4Hb-TaSe2 (P63/mmc), nanosheet, 1L
functional: rev-vdW-DF2
calculated band gap: 0.00 eV
measured: bulk TaSe2 (2H, P63/mmc): band gap = 0 eV (a metal, no gap)

ordered Na0.5K0.5Cl (R-3m)
functional: HSE06@PBE
calculated band gap: 6.23 eV